Computed values

Task: estimate the HISS result for a neutral missing Ta atom (next to 2 As and 4 P) in MoTa$_{3}$AsP$_{3}$ (#38) (24-site supercell).
Answer: density of states N(E) averaged over approximately E$_{F}$ ± 0.4 eV 0.286 states/eV per atom